First-principles data

r2SCAN+rVV10 predicts that Y₂ScInN₄ in Pmmm, #47 has a hole conductivity effective mass (directional harmonic mean) of 0.435 m0.
PBEsol predicts that CoNi₅ in P6̄2m, #189 has an E_form of 0.01 eV per atom.
HSE06 gives ordered Al₀.₇₅In₀.₂₅N in Pm3̄m, #221 a calculated band gap of 3.23 eV.
EAM (force field) predicts that FeCo3Pt in P21/m has a B0 of 178 GPa.
MACE-MPA-0 (machine-learned potential) predicts that Cu₆Ge in R3̄m, #166 (remark: without LO-TO splitting) has a top zone-centre optical mode of 208 cm^-1.
optPBE-vdW predicts that ZrMn₆GaSn₅ in P6̄m2, #187 has a D(E) averaged from about 0.4 eV below to about 0.4 eV above EF of 0.643 states/eV per atom, a spin polarisation in the vicinity of the Fermi level of -8.95 % and a maximum atom-resolved spin moment of 2.344 Bohr magnetons.
PET-MAD-S 1.6 (machine-learned potential) predicts that TiNbSn₂As₂ in P4mm, #99 (+3% (001) biaxial strain) has an average volume per atom of 20.8 Å^3/atom.
LDA predicts that Ti₈Rh in I4/mmm, #139 (under an applied pressure of 12 GPa) has a D(E) averaged from about 0.2 eV below to about 0.2 eV above EF of 1.625 states/eV per atom.
CHGNet 0.3.0 (machine-learned potential) gives YPt₂Ge₂ in P4/nmm, #129 (under an applied pressure of 6 GPa) a lowest zone-center optical phonon frequency (negative if imaginary) of 17.32 cm^-1.
rev-vdW-DF2 predicts that PbO (lead(II) oxide) in Cmce, #64 (same cell size and shape as SnO) has a hole conductivity effective mass (directional harmonic mean) of 1.490 m0.
HISS gives alpha-nickel molybdate (+0.8% (001) biaxial strain) a magnetic moment of 0.33 μ_B/atom.
OFR2 predicts that Mn₂AlPt in P4/mmm, #123 (remark: not the ground state) has a D(E) averaged from about 0.2 eV below to about 0.2 eV above EF of 0.551 states/eV per atom, an average vF of 3.153 10⁵ m/s, a spin polarisation in the vicinity of the Fermi level of -54.62 % and a maximum atom-resolved spin moment of 3.443 Bohr magnetons.
PBEsol+DMFT predicts that CoPdN3 in R3c has a highest long-lived on-site d-electron moment in the paramagnetic (PM) phase of 0.141 Bohr magnetons, a highest instantaneous on-site magnetic moment of the d electrons of 1.519 Bohr magnetons and a quasiparticle mass renormalisation of 1.141.
r²SCAN predicts that NiAs-type IrSn (+0.75% (112̄0) biaxial strain) has an out-of-plane strain normal to (112̄0) of -0.911 %.
LDA predicts that Ba4NiP in P2/m has an average volume per atom of 39.5 Å^3/atom.
TM gives MnBO₃ in R3̄c, #167 a magnetic moment of 0.80 μ_B/atom.